{"formula": "Ni8PtFeMn2", "sg": "Cm", "case": "(100) biaxial strain, ε = -1.6%", "xc": "PBEsol+DMFT", "largest lasting moment of a d shell in the paramagnet [μB]": 3.417, "largest instantaneous moment of a d shell [μB]": 3.602}
{"formula": "CuCr5Se8", "sg": "F-43m", "case": "+2.4% biaxial strain in the (001) plane, other dimensions held", "xc": "PBEsol+DMFT", "largest lasting moment of a d shell in the paramagnet [μB]": 4.041, "largest instantaneous moment of a d shell [μB]": 4.172}
{"formula": "Ni7Rh", "sg": "Fm-3m", "xc": "PBEsol+DMFT", "largest lasting moment of a d shell in the paramagnet [μB]": 0.415, "largest instantaneous moment of a d shell [μB]": 1.222, "mass enhancement of the quasiparticles": 2.096}
{"formula": "Fe3PtPd2Ni2", "sg": "Amm2", "case": "-1% biaxial strain in the (010) plane", "xc": "PBEsol+DMFT", "largest lasting moment of a d shell in the paramagnet [μB]": 2.722, "largest instantaneous moment of a d shell [μB]": 2.889}
{"formula": "Al3NiRhPt", "sg": "P4mm", "case": "-2.4% axial strain in the [110] direction", "xc": "PBEsol+DMFT", "largest lasting moment of a d shell in the paramagnet [μB]": 0.035, "largest instantaneous moment of a d shell [μB]": 1.107, "mass enhancement of the quasiparticles": 1.067}
{"formula": "Cu2V", "sg": "Cmcm", "case": "at the lattice parameters of VAu2", "xc": "PBEsol+DMFT", "largest lasting moment of a d shell in the paramagnet [μB]": 3.023, "largest instantaneous moment of a d shell [μB]": 3.285}
{"formula": "CoIrRu", "sg": "P3m1", "case": "P = 12 GPa", "xc": "PBEsol+DMFT", "largest lasting moment of a d shell in the paramagnet [μB]": 0.549, "largest instantaneous moment of a d shell [μB]": 1.565, "mass enhancement of the quasiparticles": 1.621}
{"formula": "AgP2VS6", "sg": "P2/c", "xc": "PBEsol+DMFT", "largest lasting moment of a d shell in the paramagnet [μB]": 1.978, "largest instantaneous moment of a d shell [μB]": 2.458, "mass enhancement of the quasiparticles": 2.469}
{"formula": "TaNb4C4", "sg": "I4/m", "xc": "PBEsol+DMFT", "largest lasting moment of a d shell in the paramagnet [μB]": 0.067, "largest instantaneous moment of a d shell [μB]": 1.664, "mass enhancement of the quasiparticles": 1.046}
{"formula": "TiHfCd2O6", "sg": "R3", "xc": "PBEsol+DMFT", "largest lasting moment of a d shell in the paramagnet [μB]": 0.020, "largest instantaneous moment of a d shell [μB]": 1.165}
{"formula": "VZr2Ge6", "sg": "C222", "xc": "PBEsol+DMFT", "largest lasting moment of a d shell in the paramagnet [μB]": 0.261, "largest instantaneous moment of a d shell [μB]": 1.946, "mass enhancement of the quasiparticles": 1.131}
{"formula": "Ir2FeCr", "sg": "Pmmm", "xc": "PBEsol+DMFT", "largest lasting moment of a d shell in the paramagnet [μB]": 2.067, "largest instantaneous moment of a d shell [μB]": 2.531}
{"formula": "AgCrSc2", "sg": "P4/mmm", "xc": "PBEsol+DMFT", "largest lasting moment of a d shell in the paramagnet [μB]": 2.791, "largest instantaneous moment of a d shell [μB]": 3.212}
{"formula": "Sc8Fe3RuPd4", "sg": "I4/mmm", "case": "at 12 GPa", "xc": "PBEsol+DMFT", "largest lasting moment of a d shell in the paramagnet [μB]": 0.076, "largest instantaneous moment of a d shell [μB]": 1.629, "mass enhancement of the quasiparticles": 1.115}
{"formula": "MnPtCu2", "sg": "P4/mmm", "case": "at 10 GPa", "xc": "PBEsol+DMFT", "largest lasting moment of a d shell in the paramagnet [μB]": 3.785, "largest instantaneous moment of a d shell [μB]": 3.893}
{"formula": "MoFeIrSn", "sg": "R3m", "xc": "PBEsol+DMFT", "largest lasting moment of a d shell in the paramagnet [μB]": 2.444, "largest instantaneous moment of a d shell [μB]": 2.694, "mass enhancement of the quasiparticles": 2.076}
{"formula": "manganese disilicide (MnSi2)", "sg": "P4/mmm", "xc": "PBEsol+DMFT", "largest lasting moment of a d shell in the paramagnet [μB]": 0.226, "largest instantaneous moment of a d shell [μB]": 1.804, "mass enhancement of the quasiparticles": 1.243}
{"formula": "Mn2TiSe6", "sg": "P-3m1", "case": "at the lattice parameters of TiMn2S6", "xc": "PBEsol+DMFT", "largest lasting moment of a d shell in the paramagnet [μB]": 2.580, "largest instantaneous moment of a d shell [μB]": 2.946}
{"formula": "CrV2S4Se2", "sg": "P3m1", "case": "+2.25% (0001) biaxial strain, out-of-plane dimension fixed", "xc": "PBEsol+DMFT", "largest lasting moment of a d shell in the paramagnet [μB]": 0.529, "largest instantaneous moment of a d shell [μB]": 2.067, "mass enhancement of the quasiparticles": 1.553}
{"formula": "CoIrZr6", "sg": "I4/mmm", "xc": "PBEsol+DMFT", "largest lasting moment of a d shell in the paramagnet [μB]": 0.954, "largest instantaneous moment of a d shell [μB]": 1.620, "mass enhancement of the quasiparticles": 1.808}
{"formula": "Ru2Te", "sg": "P63/mmc", "xc": "PBEsol+DMFT", "largest lasting moment of a d shell in the paramagnet [μB]": 0.185, "largest instantaneous moment of a d shell [μB]": 1.558, "mass enhancement of the quasiparticles": 1.254}
{"formula": "CuW2Ta", "sg": "Fm-3m", "xc": "PBEsol+DMFT", "largest lasting moment of a d shell in the paramagnet [μB]": 0.009, "largest instantaneous moment of a d shell [μB]": 0.509, "mass enhancement of the quasiparticles": 1.002}
{"formula": "GaCrB2O6", "sg": "R-3", "case": "+0.75% axial strain in the [0001] direction", "xc": "PBEsol+DMFT", "largest lasting moment of a d shell in the paramagnet [μB]": 2.967, "largest instantaneous moment of a d shell [μB]": 3.095}
{"formula": "VP4", "sg": "C2/c", "case": "+1.5% biaxial strain in the (100) plane, other dimensions held", "xc": "PBEsol+DMFT", "largest lasting moment of a d shell in the paramagnet [μB]": 0.741, "largest instantaneous moment of a d shell [μB]": 2.012, "mass enhancement of the quasiparticles": 1.790}
{"formula": "BaMoSe3", "sg": "Pm-3m", "xc": "PBEsol+DMFT", "largest lasting moment of a d shell in the paramagnet [μB]": 0.632, "largest instantaneous moment of a d shell [μB]": 1.923, "mass enhancement of the quasiparticles": 1.399}
{"formula": "BiCo2O6", "sg": "P-31m", "xc": "PBEsol+DMFT", "largest lasting moment of a d shell in the paramagnet [μB]": 0.488, "largest instantaneous moment of a d shell [μB]": 1.458, "mass enhancement of the quasiparticles": 1.646}
{"formula": "Ir12Co2Ni", "sg": "I4/m", "case": "+1.6% biaxial strain in the (001) plane, other dimensions held", "xc": "PBEsol+DMFT", "largest lasting moment of a d shell in the paramagnet [μB]": 0.610, "largest instantaneous moment of a d shell [μB]": 1.605, "mass enhancement of the quasiparticles": 1.305}
{"formula": "FeAl5V2", "sg": "P-4m2", "xc": "PBEsol+DMFT", "remark": "not the ground state", "largest lasting moment of a d shell in the paramagnet [μB]": 1.249, "largest instantaneous moment of a d shell [μB]": 2.064, "mass enhancement of the quasiparticles": 1.867}
{"formula": "titanium monocarbide (TiC)", "sg": "P63/mmc", "case": "P = 8 GPa", "xc": "PBEsol+DMFT", "largest lasting moment of a d shell in the paramagnet [μB]": 0.000, "largest instantaneous moment of a d shell [μB]": 1.468, "mass enhancement of the quasiparticles": 1.052}
{"formula": "RuPN", "sg": "Pmn21", "case": "ordered variant in Pmn21", "xc": "PBEsol+DMFT", "largest lasting moment of a d shell in the paramagnet [μB]": 0.000, "largest instantaneous moment of a d shell [μB]": 1.431}
{"formula": "Co2CdAsP", "sg": "I4mm", "xc": "PBEsol+DMFT", "largest lasting moment of a d shell in the paramagnet [μB]": 0.218, "largest instantaneous moment of a d shell [μB]": 1.367, "mass enhancement of the quasiparticles": 1.395}
{"formula": "Cu3BaO4", "sg": "Cmmm", "case": "-1.5% axial strain in the [100] direction", "xc": "PBEsol+DMFT", "largest lasting moment of a d shell in the paramagnet [μB]": 0.445, "largest instantaneous moment of a d shell [μB]": 0.904, "mass enhancement of the quasiparticles": 3.026}